Computed values

Calculations on monoclinic Al3Sb2As (space group Cm) with DD-r2SCANH yield a calculated electronic band gap of 1.4 eV.
With optB88-vdW, we obtain for CdI2-type silicon disulfide a calculated electronic band gap of 1.4 eV.
Calculations on orthorhombic NbTa2N3 (space group Amm2) with r2SCAN+rVV10 yield a calculated electronic band gap of 0.0 eV.
With SCAN, we obtain for zinc-blende CdTe (space group F-43m) a calculated electronic band gap of 1.0 eV. In the lab, CdTe (F-43m) shows a band gap of 1.45 eV (298 K).
With rev-vdW-DF2, we obtain for tetragonal Ag2RhTi (space group I4/mmm) (at 4.5 gigapascals) a calculated electronic band gap of 0.0 eV.
Calculations on double perovskite strontium aluminum tantalate (space group Fm-3m) (at 4 gigapascals) with HSE06 yield a calculated electronic band gap of 5.2 eV.
With HSE06, we obtain for Hg2Zn3S2Te3 (space group Imm2) a calculated electronic band gap of 0.7 eV.
With optB86b-vdW, we obtain for Rb3RhH6 (space group Fm-3m) (-1.6% uniaxial strain along [110]) a calculated electronic band gap of 3.0 eV.
With DD-RSH-CAM, we obtain for monoclinic Ca6Se3TeS2 (space group C2/m) a calculated electronic band gap of 3.4 eV.
Calculations on trigonal Sr2SeI2 (space group P-3m1) with r2SCAN+D4 yield a calculated electronic band gap of 3.3 eV.
With HSE06, we obtain for Mg2Y (space group I4/mmm) a calculated electronic band gap of 0.0 eV.
With HISS, we obtain for Ag2BrI3 (space group Pm) a calculated electronic band gap of 0.0 eV.